formula & symmetry & functional & formation enthalpy [eV atom⁻¹] \\
\hline
M-dysprosium tantalate & - & r²SCAN & -3.6 \\
orthorhombic Pd2As & Cmc21 & r²SCAN & -0.4 \\
monoclinic In4Se3S2 & C2/m & r²SCAN+rVV10 & -0.6 \\
orthorhombic Sr2CaP2 & Cmc21 & r²SCAN & -1.3 \\
Ca7MgV8O16 & C2/m & HSE06 & -2.7 \\
La4SnTe3 & I4/mmm & r²SCAN+rVV10 & -1.7 \\
monoclinic RbLiCdO2 & C2/m & r²SCAN & -1.5 \\
monoclinic Pd5Ge & C2/m & r²SCAN & -0.3 \\